DFT results

* CaGaAl in P4/nmm, tetragonal: DFT-r2SCAN N_3d(EF) of Ca in states/(eV·Ca atom) 0.26, N_4s(EF) of Ga in states/(eV·Ga atom) 0.026, N_4p(EF) of Ga in states/(eV·Ga atom) 0.21, N_3p(EF) of Al in states/(eV·Al atom) 0.14
* ScIrGa₄ in Cmcm, orthorhombic: DFT-r2SCAN N_3d(EF) of Sc in states/(eV·Sc atom) 0.52, N_5d(EF) of Ir in states/(eV·Ir atom) 0.32, N_4s(EF) of Ga in states/(eV·Ga atom) 0.037, N_4p(EF) of Ga in states/(eV·Ga atom) 0.19
* ScMn₅Ga₇ in Imm2, orthorhombic: DFT-r2SCAN N_3d(EF) of Sc in states/(eV·Sc atom) 0.65, N_3d(EF) of Mn in states/(eV·Mn atom) 0.77, N_4s(EF) of Ga in states/(eV·Ga atom) 0.047, N_4p(EF) of Ga in states/(eV·Ga atom) 0.22
* bismuth antimonide (BiSb) in R3̄m, rhombohedral: r2SCAN+rVV10 N_6s(EF) of Bi in states/(eV·Bi atom) 0.009, N_6p(EF) of Bi in states/(eV·Bi atom) 0.065, N_5s(EF) of Sb in states/(eV·Sb atom) 0.017, N_5p(EF) of Sb in states/(eV·Sb atom) 0.051
* Sr₄Sn₂N in I4₁/amd, tetragonal: DFT-r2SCAN N_4d(EF) of Sr in states/(eV·Sr atom) 0.23, N_5s(EF) of Sn in states/(eV·Sn atom) 0.066, N_5p(EF) of Sn in states/(eV·Sn atom) 0.56, N_2p(EF) of N in states/(eV·N atom) 0.074
* La2Cu4AuSn3 in P-4m2: DFT-r2SCAN N_5d(EF) of La in states/(eV·La atom) 0.84, N_4f(EF) of La in states/(eV·La atom) 0.094, N_3d(EF) of Cu in states/(eV·Cu atom) 0.10, N_5d(EF) of Au in states/(eV·Au atom) 0.078, N_5s(EF) of Sn in states/(eV·Sn atom) 0.024, N_5p(EF) of Sn in states/(eV·Sn atom) 0.39
* Y₂Ni₃Al₉ in Cmcm, orthorhombic: DFT-r2SCAN N_4d(EF) of Y in states/(eV·Y atom) 1.08, N_3d(EF) of Ni in states/(eV·Ni atom) 0.57, N_3p(EF) of Al in states/(eV·Al atom) 0.23
* Zr₂TiNi₃PdAs₄ in Pm, monoclinic: DFT-r2SCAN N_4d(EF) of Zr in states/(eV·Zr atom) 0.28, N_3d(EF) of Ti in states/(eV·Ti atom) 0.60, N_3d(EF) of Ni in states/(eV·Ni atom) 0.21, N_4d(EF) of Pd in states/(eV·Pd atom) 0.085, N_4s(EF) of As in states/(eV·As atom) 0.007, N_4p(EF) of As in states/(eV·As atom) 0.075
* Ca₈RhZn₂ in C2/m, monoclinic: DFT-r2SCAN N_3d(EF) of Ca in states/(eV·Ca atom) 0.82, N_4d(EF) of Rh in states/(eV·Rh atom) 0.18, N_3d(EF) of Zn in states/(eV·Zn atom) 0.005
* Ti₄Fe₃Pd in P4/mmm, tetragonal: DFT-r2SCAN N_3d(EF) of Ti in states/(eV·Ti atom) 0.59, N_3d(EF) of Fe in states/(eV·Fe atom) 0.47, N_4d(EF) of Pd in states/(eV·Pd atom) 0.32
* Ba₃Fe₂ZrO₉ in P3̄m1, trigonal: r2SCAN+U N_5d(EF) of Ba in states/(eV·Ba atom) 0.002, N_3d(EF) of Fe in states/(eV·Fe atom) 0.073, N_4d(EF) of Zr in states/(eV·Zr atom) 0.013, N_2p(EF) of O in states/(eV·O atom) 0.11
* Sc₂HfRh₃Ge₃ in Amm2, orthorhombic: DFT-r2SCAN N_3d(EF) of Sc in states/(eV·Sc atom) 0.48, N_5d(EF) of Hf in states/(eV·Hf atom) 0.63, N_4d(EF) of Rh in states/(eV·Rh atom) 0.56, N_4s(EF) of Ge in states/(eV·Ge atom) 0.030, N_4p(EF) of Ge in states/(eV·Ge atom) 0.21
* LaCu₂As₂O₄Te₂ in C2/m, monoclinic: DFT-r2SCAN N_5s(EF) of Te in states/(eV·Te atom) 0.009, N_5p(EF) of Te in states/(eV·Te atom) 0.60
* LaAu₃Te₃ in R3̄, rhombohedral: r2SCAN+rVV10 N_5d(EF) of La in states/(eV·La atom) 0.007, N_4f(EF) of La in states/(eV·La atom) 0.010, N_5d(EF) of Au in states/(eV·Au atom) 0.011, N_5s(EF) of Te in states/(eV·Te atom) 0.002, N_5p(EF) of Te in states/(eV·Te atom) 0.028
* MnRh3 in Cmmm: DFT-r2SCAN N_3d(EF) of Mn in states/(eV·Mn atom) 0.51, N_4d(EF) of Rh in states/(eV·Rh atom) 1.09
* Mg₄HfPt₁₅ in P4/mmm, tetragonal: DFT-r2SCAN N_5d(EF) of Hf in states/(eV·Hf atom) 0.27, N_5d(EF) of Pt in states/(eV·Pt atom) 0.85
* TiNbCu₂Si₄ in P4mm, tetragonal: DFT-r2SCAN N_3d(EF) of Ti in states/(eV·Ti atom) 0.49, N_4d(EF) of Nb in states/(eV·Nb atom) 0.39, N_3d(EF) of Cu in states/(eV·Cu atom) 0.045, N_3p(EF) of Si in states/(eV·Si atom) 0.091
* BaNi₂SnSb in P4/nmm, tetragonal: DFT-r2SCAN N_5d(EF) of Ba in states/(eV·Ba atom) 0.49, N_3d(EF) of Ni in states/(eV·Ni atom) 0.69, N_5s(EF) of Sn in states/(eV·Sn atom) 0.034, N_5p(EF) of Sn in states/(eV·Sn atom) 0.37, N_5s(EF) of Sb in states/(eV·Sb atom) 0.023, N_5p(EF) of Sb in states/(eV·Sb atom) 0.52
* V₃Cr₃Sn₂ in R32, rhombohedral: DFT-r2SCAN N_3d(EF) of V in states/(eV·V atom) 0.48, N_3d(EF) of Cr in states/(eV·Cr atom) 0.24, N_5s(EF) of Sn in states/(eV·Sn atom) 0.016, N_5p(EF) of Sn in states/(eV·Sn atom) 0.11
* Ag₆ZnAl in P6̄m2, hexagonal: DFT-r2SCAN N_4d(EF) of Ag in states/(eV·Ag atom) 0.047, N_3d(EF) of Zn in states/(eV·Zn atom) 0.004, N_3p(EF) of Al in states/(eV·Al atom) 0.53
* Mg2In6Ga in C2/m: DFT-r2SCAN N_5s(EF) of In in states/(eV·In atom) 0.12, N_5p(EF) of In in states/(eV·In atom) 0.34, N_4s(EF) of Ga in states/(eV·Ga atom) 0.10, N_4p(EF) of Ga in states/(eV·Ga atom) 0.35
* Sc2Co3Zn in R-3m: DFT-r2SCAN N_3d(EF) of Sc in states/(eV·Sc atom) 0.71, N_3d(EF) of Co in states/(eV·Co atom) 0.45, N_3d(EF) of Zn in states/(eV·Zn atom) 0.016
* Cs₂BaTlSb₂ in Pmc2₁, orthorhombic: r2SCAN+rVV10 N_5d(EF) of Ba in states/(eV·Ba atom) 0.12, N_6s(EF) of Tl in states/(eV·Tl atom) 0.23, N_6p(EF) of Tl in states/(eV·Tl atom) 0.12, N_5s(EF) of Sb in states/(eV·Sb atom) 0.019, N_5p(EF) of Sb in states/(eV·Sb atom) 0.32
* Ca₃Ni₄In₇ in C2/m, monoclinic: DFT-r2SCAN N_3d(EF) of Ca in states/(eV·Ca atom) 0.33, N_3d(EF) of Ni in states/(eV·Ni atom) 0.56, N_5s(EF) of In in states/(eV·In atom) 0.046, N_5p(EF) of In in states/(eV·In atom) 0.40